crystal & space group & method & result \\
\hline
Zr4InN2 & #63 & r2SCAN & average Bader charge of Zr 1.38 e; average Bader charge of In -1.59 e; average Bader charge of N -1.96 e \\
Zr2MnAg & #123 & r2SCAN & L* (CIELAB colour) 81; CIELAB a* (+ red, − green) 3; b* coordinate in CIELAB colour space 8; C* (CIELAB color) 9 \\
Pb2Br3F & C2/m & r2SCAN shifted to the HSE06 gap + SOC & absorption threshold for vertical transitions at α = 1 μm⁻¹ 3.26 eV; theoretical excess of the optical onset over the energy gap 0.25 eV; absorption threshold for vertical transitions at α = 10 μm⁻¹ 3.68 eV; α_dir(589 nm) 0.00 per μm; ideal solar cell efficiency for a 0.5 μm thick absorber with direct absorption only 2.6 % \\
B2 LiTl & - & r2SCAN & 11 component of the elastic stiffness tensor in Voigt notation 44.7 GPa; 12 component of the elastic stiffness tensor in Voigt notation 25.9 GPa; 44 component of the elastic stiffness tensor in Voigt notation 26.8 GPa \\